MgLi$_2$SiS$_4$ (No. 82), (001) plane strained biaxially by +2%, remaining dimensions unchanged; GGA-PBEsol (remark: doubtful: two programs disagree under PBEsol); energy relative to the unstrained structure: 3.943 meV per atom
Ga3B5N6Sb2 (Pm); r²SCAN (remark: doubtful: it relaxed to a cell whose proportions differ from the given one's by over 8%); average DOS within approximately ±0.4 eV of the Fermi level: 0.072 states/eV per atom
ZrW$_2$MoC$_4$ (zirconium tungsten molybdenum carbide) (No. 12); MACE-MPA-0 (machine-learned potential) (remark: without LO-TO splitting); top zone-centre optical mode: 627 1/cm
La-Pt-Ga compound LaPtGa$_2$ (No. 65), -4.5% (010) biaxial strain; HSE; calculated band gap E$_g$: 0.00 eV
MgHgTe$_2$ (magnesium mercury telluride) (No. 38); MS2; ΔH$_f$: -0.55 eV/atom
W-Ir-Zn compound W$_2$Ir$_3$Zn (No. 123); GGA-PBEsol; average DOS within approximately ±0.2 eV of the Fermi level: 0.471 states/eV per atom
Co-Ni-Al compound CoNiAl$_2$ (No. 11), using the CoNiSi$_2$ cell parameters; r²SCAN; average DOS within approximately ±0.2 eV of the Fermi level: 0.627 states/eV per atom
Mn-Fe-Pd compound MnFe$_5$Pd$_2$ (No. 47), (001) plane strained biaxially by +2%, remaining dimensions unchanged; GGA-PBEsol; average DOS within approximately ±0.2 eV of the Fermi level: 0.813 states/eV per atom; spin polarisation in the vicinity of the Fermi level: -54.64 %; largest local magnetic moment (spin contribution): 3.454 Bohr magnetons; energy relative to the unstrained structure: 10.75 meV per atom; ⟨σ$_∥$⟩ (tension positive): 6.661 GPa